Calculated properties

When the unimolecular gas-phase decomposition of Pt(C$_{2}$H$_{4}$)(CO)$_{2}$ to Pt(CO)$_{2}$ + C$_{2}$H$_{4}$ is calculated with r2SCAN-D4//ωB97X-D3(BJ) (remark: not checked against measurements), the bond dissociation energy at 0 K is 1.26 eV.